Task: estimate the r2SCAN result for the (110) surface of Cu3Al2 (space group Cmcm).
Answer: surface energy per unit area 1.43 J/m^2

Q: What does r²SCAN+rVV10 give for BeSiP2(101) (space group #122)?
A: The surface energy per unit area is 1.44 J/m^2.